| Formula | Symmetry | System | Method | Result |
|---|---|---|---|---|
| RuCo2PtAl4 | - | (11-20) film, about 8 Å thick ({110} on the underlying cubic axes), with Si for the outermost Al | PBEsol | average nearest-neighbor distance 2.458 Å; distance between the outermost atomic planes 6.268 Å; distance from a substituent to the closest unsubstituted atom of the slab 2.439 Å |
| Al4NP3 | No. 160 | (11-20) surface, 9.2 Å film | PBEsol | average nearest-neighbor distance 2.155 Å; slab thickness d between the centres of the outermost atoms 8.244 Å; minimum atomic pair distance r_min 1.808 Å |
| MgZrPtAg | F-43m | (110) surface, 7.0 Å film | r2SCAN | average nearest-neighbor distance 2.742 Å; slab thickness d between the centres of the outermost atoms 5.026 Å; minimum atomic pair distance r_min 2.614 Å |
| La3NiCu3 | No. 12 | (100) surface, 10.0 Å film | r2SCAN | average nearest-neighbor distance 2.640 Å; slab thickness d between the centres of the outermost atoms 9.594 Å; minimum atomic pair distance r_min 2.360 Å |
| AgIn2SbTe2 | No. 36 | (010) surface, 11.8 Å film | HSE06 | average nearest-neighbor distance 2.767 Å; slab thickness d between the centres of the outermost atoms 10.06 Å; minimum atomic pair distance r_min 2.706 Å |
| Cs2HgSnTe4 | No. 121 | (100) surface, 13.5 Å film | HSE06 | average nearest-neighbor distance 3.043 Å; slab thickness d between the centres of the outermost atoms 12.22 Å; minimum atomic pair distance r_min 2.761 Å |
| YScSb2 | No. 59 | (010) surface, 12.0 Å film | r2SCAN | average nearest-neighbor distance 2.960 Å; slab thickness d between the centres of the outermost atoms 9.418 Å; minimum atomic pair distance r_min 2.878 Å |
| NaRhSe2 | No. 166 | (11-20) surface, 7.6 Å film | r2SCAN | average nearest-neighbor distance 2.547 Å; slab thickness d between the centres of the outermost atoms 5.874 Å; minimum atomic pair distance r_min 2.380 Å |
| FePd2Cu | No. 123 | (110) surface, 5.8 Å film | r2SCAN | average nearest-neighbor distance 2.579 Å; slab thickness d between the centres of the outermost atoms 3.926 Å; minimum atomic pair distance r_min 2.535 Å |
| ZrGa2Al | No. 119 | (100) surface, 7.7 Å film | r2SCAN | average nearest-neighbor distance 2.678 Å; slab thickness d between the centres of the outermost atoms 6.094 Å; minimum atomic pair distance r_min 2.527 Å |
| full-Heusler Ba2AuSb | - | (110) surface, 11.5 Å film | HSE06 | average nearest-neighbor distance 3.448 Å; slab thickness d between the centres of the outermost atoms 8.707 Å; minimum atomic pair distance r_min 3.414 Å |
| IrPd2Sn4 | - | (10-11) film, about 11 Å thick (on the ordered crystal's own axes), with Ga for the outermost Sn | PBEsol | average nearest-neighbor distance 2.596 Å; distance between the outermost atomic planes 8.138 Å; distance from a substituent to the closest unsubstituted atom of the slab 2.498 Å |
| ordered GeS0.5Se0.25Te0.25 | No. 160 | (11-20) surface, 7.8 Å film | HSE06 | average nearest-neighbor distance 2.481 Å; slab thickness d between the centres of the outermost atoms 6.316 Å; minimum atomic pair distance r_min 2.306 Å |
| InGa4PAs4 | Imm2 | (010) surface, 8.1 Å film | r2SCAN | average nearest-neighbor distance 2.432 Å; slab thickness d between the centres of the outermost atoms 6.843 Å; minimum atomic pair distance r_min 2.330 Å |
| ordered Mg0.2Zn0.8Sc | No. 123 | (101) surface, 9.7 Å film | r2SCAN | average nearest-neighbor distance 2.859 Å; slab thickness d between the centres of the outermost atoms 9.063 Å; minimum atomic pair distance r_min 2.752 Å |
| Ru5Pt4 | No. 139 | (100) surface, 8.1 Å film | r2SCAN | average nearest-neighbor distance 2.574 Å; slab thickness d between the centres of the outermost atoms 6.724 Å; minimum atomic pair distance r_min 2.488 Å |
| Ca4Au5In | No. 123 | (110) surface, 7.6 Å film | r2SCAN | average nearest-neighbor distance 3.008 Å; slab thickness d between the centres of the outermost atoms 5.245 Å; minimum atomic pair distance r_min 2.914 Å |
| RuPtNi3Al5 | No. 99 | (110) surface, 4.2 Å film | r2SCAN | average nearest-neighbor distance 2.471 Å; slab thickness d between the centres of the outermost atoms 2.224 Å; minimum atomic pair distance r_min 2.415 Å |
| ordered Mg0.6Hg0.4Se | No. 119 | (100) surface, 6.4 Å film | HSE06 | average nearest-neighbor distance 2.558 Å; slab thickness d between the centres of the outermost atoms 4.742 Å; minimum atomic pair distance r_min 2.504 Å |
| Pd2AuCuSn4 | - | (10-10) film, about 11 Å thick, with Sb for the outermost Sn | PBEsol | average nearest-neighbor distance 2.648 Å; distance between the outermost atomic planes 9.208 Å; distance from a substituent to the closest unsubstituted atom of the slab 2.610 Å |
| IrCo2Ni | No. 187 | (11-20) surface, 6.5 Å film | r2SCAN | average nearest-neighbor distance 2.424 Å; slab thickness d between the centres of the outermost atoms 5.175 Å; minimum atomic pair distance r_min 2.346 Å |
| Ba2CaReO6 | No. 87 | (100) surface, 11.8 Å film | r2SCAN | average nearest-neighbor distance 2.116 Å; slab thickness d between the centres of the outermost atoms 11.15 Å; minimum atomic pair distance r_min 1.788 Å |
| Mg2PtSn | No. 194 | (0001) surface, 4.2 Å film | r2SCAN | average nearest-neighbor distance 2.722 Å; slab thickness d between the centres of the outermost atoms 2.781 Å; minimum atomic pair distance r_min 2.663 Å |
| LaIr2Al2 | - | (100) film, about 8 Å thick (on the ordered crystal's own axes), with Cd for the outermost Al | PBEsol | average nearest-neighbor distance 2.577 Å; distance between the outermost atomic planes 7.656 Å; distance from a substituent to the closest unsubstituted atom of the slab 2.674 Å |
| Au2AgZn | No. 166 | (11-20) surface, 4.3 Å film | r2SCAN | average nearest-neighbor distance 2.668 Å; slab thickness d between the centres of the outermost atoms 2.921 Å; minimum atomic pair distance r_min 2.603 Å |
| La2RuFeSi4 | Amm2 | (010) surface, 6.3 Å film | PBEsol | average nearest-neighbor distance 2.486 Å; slab thickness d between the centres of the outermost atoms 4.529 Å; minimum atomic pair distance r_min 2.253 Å |
| PtPdSi2 | No. 11 | (010) surface, 5.3 Å film | r2SCAN | average nearest-neighbor distance 2.383 Å; slab thickness d between the centres of the outermost atoms 3.400 Å; minimum atomic pair distance r_min 2.357 Å |
| Sc3GeN | No. 127 | (101) surface, 3.5 Å film | r2SCAN | average nearest-neighbor distance 2.128 Å; slab thickness d between the centres of the outermost atoms 3.508 Å; minimum atomic pair distance r_min 1.934 Å |
| InCu3Au4Sn4 | No. 12 | (100) surface, 19.9 Å film | r2SCAN | average nearest-neighbor distance 2.707 Å; slab thickness d between the centres of the outermost atoms 18.03 Å; minimum atomic pair distance r_min 2.574 Å |
| Mg3PdAu | No. 63 | (001) surface, 9.4 Å film | r2SCAN | average nearest-neighbor distance 2.697 Å; slab thickness d between the centres of the outermost atoms 7.293 Å; minimum atomic pair distance r_min 2.594 Å |
| Sc3Rh | No. 62 | (110) surface, 7.8 Å film | r2SCAN | average nearest-neighbor distance 2.564 Å; slab thickness d between the centres of the outermost atoms 6.429 Å; minimum atomic pair distance r_min 2.470 Å |
| K2PdTe2 | No. 71 | (100) surface, 8.0 Å film | r2SCAN | average nearest-neighbor distance 2.898 Å; slab thickness d between the centres of the outermost atoms 6.301 Å; minimum atomic pair distance r_min 2.533 Å |